Formula; Symmetry; System; Theory; Remark; Result
HfS₈Sn₂Zr; Pm, no. 6; -; PBE+D3(BJ); -; hole mass (harmonic mean over directions) 0.594 m_e
MoSSeTe₂W; P3m1, no. 156; -; rev-vdW-DF2; -; hole mass (harmonic mean over directions) 1.075 m_e
Ag₂BrF; P4/nmm, no. 129; -; revPBE; doubtful: it relaxed to a cell whose proportions differ from the given one's by over 8%; hole mass (harmonic mean over directions) 1.299 m_e
In₄SSe₃; P3m1, no. 156; -; optB86b-vdW; -; hole mass (harmonic mean over directions) 0.113 m_e
AsBe₂BiK₂; P6̄m2, no. 187; -; PBE; -; hole mass (harmonic mean over directions) 0.225 m_e
AsGa₂P; Cm, no. 8; -; PBEsol; -; hole mass (harmonic mean over directions) 0.144 m_e
Cs₂Pt₃S₂Se₂; Fmm2, no. 42; under biaxial strain of +1% in the (001) plane; PBE; -; "hole mass (harmonic mean over directions) 1.347 m_e; energy relative to the unstrained cell 1.448 meV/atom; mean in-plane stress, positive in tension 0.760 GPa"
corundum-type indium oxide; R3̄c, no. 167; (0001) in-plane biaxial strain of -2.4%, no out-of-plane cell relaxation; PBE+D3; doubtful; hole mass (harmonic mean over directions) 1.282 m_e
ZrPtS2Se2; -; sheet, +4.5% uniaxial strain along a shortest lattice vector, other dimensions held; GFN1-xTB (tight binding); -; "hole mass (harmonic mean over directions) 1.364 m_e; energy relative to the unstrained cell 12.73 meV/atom; uniaxial stress, positive in tension 2.378 N/m"
NbO₅Ta; Pm, no. 6; -; GLLB-SC; doubtful; hole mass (harmonic mean over directions) 2.309 m_e
C₂GeSi; P6₃mc, no. 186; -; PBE; -; hole mass (harmonic mean over directions) 0.537 m_e
rhombohedral RbGeI3; R3m; -; LDA; -; hole mass (harmonic mean over directions) 0.065 m_e
vanadium diiodide; P3̄m1, no. 164; -; LDA (VWN); -; "hole mass (harmonic mean over directions) 1.358 m_e; largest spin moment on one atom 2.560 μB"
Al₃InN₄; Pm3̄m, no. 221; -1% [110] uniaxial strain; SCAN; doubtful; hole mass (harmonic mean over directions) 0.413 m_e
PbSSeSn; -; two-dimensional (2D) nanosheet, +0.75% equibiaxial in-plane strain; GLLB-SC; -; hole mass (harmonic mean over directions) 0.225 m_e
natrite (sodium carbonate); -; (001) in-plane biaxial strain of +1.5%, no out-of-plane cell relaxation; PBEsol; doubtful; hole mass (harmonic mean over directions) 3.106 m_e
Al₃GaN₆Sc₂; Cm, no. 8; -; PBE; -; hole mass (harmonic mean over directions) 0.376 m_e
NaLaZr2O6; Amm2; -; PBE; -; hole mass (harmonic mean over directions) 1.528 m_e
germanium diselenide; Fdd2, no. 43; under biaxial strain of +2.25% in the (001) plane; PBE; doubtful; hole mass (harmonic mean over directions) 3.095 m_e
O₆Pb₂SnTi; Pmm2, no. 25; (001) in-plane biaxial strain of +1.6%, no out-of-plane cell relaxation; LDA; doubtful; hole mass (harmonic mean over directions) 0.689 m_e
AlGaInP₃; P3m1, no. 156; -; revTPSS; -; hole mass (harmonic mean over directions) 0.265 m_e
Al₅As₂P₂Sb; I4̄m2, no. 119; same cell size and shape as Ga₅P₂As₂Sb; PBEsol; doubtful; hole mass (harmonic mean over directions) 0.422 m_e
Cs₂I₆PbSn; Pmc2₁, no. 26; under biaxial strain of +0.75% in the (001) plane; PBE; doubtful: the k-points may have missed a band edge, or a crossing of bands; hole mass (harmonic mean over directions) 0.780 m_e
AlCdInO₄; R3m, no. 160; +1% [0001] uniaxial strain; PBE; doubtful: the differences between the cells may be largely numerical noise or rounding; hole mass (harmonic mean over directions) 2.823 m_e